Calculated properties

Compound, Case, Theory, Remark, Transition-state energy relative to the gas-phase reactant [eV]
reaction O2* → 2 O* on Ru(10-15) precovered with 0.6 cymene per nm², "1.69 nm² cell, cymene: p-cymene", rev-vdW-DF2, this method missed its lab check on clean surfaces' barriers; the search may have missed a lower arrangement of the layer; any barrier to entering the layer is left out, -2.79
surface reaction Al(CH3)3(ads) → Al(CH3)2(ads) + CH3(ads) on (CH3)3CN-covered Mo(110) (2.9 (CH3)3CN per nm²), surface cell area 1.75 nm², rev-vdW-DF2, this method missed its lab check on clean surfaces' barriers; any barrier to entering the layer is left out, -0.53
"CH3CH2I* → CH3CHI* + H* on Ir(111) with 2.5 nm⁻² of preadsorbed N,N'-dimethylacetamidinate", "1.61 nm² cell, Me-amd: N,N'-dimethylacetamidinate", optB88-vdW//rev-vdW-DF2, the same calculation in rev-vdW-DF2 missed its lab check on clean surfaces' barriers; any barrier to entering the layer is left out, 0.31